Computed values

rubidium perchlorate [Pnma, #62] by G0W0 with the Bethe-Salpeter equation (from r2SCAN) => theoretical E_g^opt (G0W0+BSE) 7.92 eV, G0W0-BSE energy of the first direct exciton 7.94 eV, theoretical exciton binding energy included in the optical gap 2.07 eV
scheelite-type BaMoO4 [I41/a] by G0W0 with the Bethe-Salpeter equation (from r2SCAN) => theoretical E_g^opt (G0W0+BSE) 4.52 eV, G0W0-BSE energy of the first direct exciton 4.52 eV, theoretical exciton binding energy included in the optical gap 2.07 eV; vs measured: optical gap 4.5 eV (scheelite, powder, ball-milled 5 h at 500 rpm, crystallite size 24 nm, UV-Vis absorption)
cesium scandium molybdate [P-3m1, #164] by G0W0 with the Bethe-Salpeter equation (from r2SCAN) => theoretical E_g^opt (G0W0+BSE) 4.44 eV, G0W0-BSE energy of the first direct exciton 4.45 eV, theoretical exciton binding energy included in the optical gap 1.96 eV
strontium bromate [Cc, #9] by G0W0 with the Bethe-Salpeter equation (from r2SCAN) => theoretical E_g^opt (G0W0+BSE) 5.42 eV, G0W0-BSE energy of the first direct exciton 5.42 eV, theoretical exciton binding energy included in the optical gap 2.15 eV
ordered Ga2Se0.5S2.5 [Pmm2, #25] by G0W0 with the Wannier-Mott model (from r2SCAN) (remark: with the binding by the Wannier-Mott model) => theoretical E_g^opt (G0W0+BSE) 2.22 eV
johachidolite (CaAlB3O7) by G0W0 with the Bethe-Salpeter equation (from r2SCAN) => theoretical E_g^opt (G0W0+BSE) 8.01 eV, G0W0-BSE energy of the first direct exciton 8.01 eV, theoretical exciton binding energy included in the optical gap 0.79 eV